Computed values

orthorhombic ZrCaO3 [Pnma, no. 62], Si replacing O (3-fold site), substitution level 1/24 by r²SCAN (remark: doubtful: two programs disagree under PBEsol) → largest local magnetic moment (spin contribution) 0.764 μB